Task: estimate the HSE06 result for a bromine dopant on an oxygen site in cubic dysprosium(III) oxide.
Answer: shortest Br–Dy bond length, q = +1 2.59 Å, off-center distance of the Br dopant, charge state +1 0.47 Å, shortest Br–Dy bond length, q = 0 2.59 Å, off-center distance of the Br dopant, charge state 0 0.46 Å, shortest Br–Dy bond length, q = -1 2.59 Å and off-center distance of the Br dopant, charge state -1 0.45 Å